[one-shot HSE06 on r2SCAN+rVV10 orbitals and geometries] a free-standing (111) film of 6 cation layers cut from polar orthorhombic (Pca21) HfO2, polar axis c, bare (remark: not checked against measurements; includes the effect of the field from its faces' net charge): excess energy per surface area (mean of both faces, relative to the crystal) = 1.390 J/m², energy relative to the bulk monoclinic (P21/c) phase = 396.6 meV per cation